DFT results

With the RPA on a reaction (on r2SCAN's orbitals, with some energies from r2SCAN), we obtain for BaSiH6 (space group R-3m) (reaction: emptying_H2) (remark: from its rivals) a mean ΔE_RPA for complete H2 loss of 0.45 eV per molecule.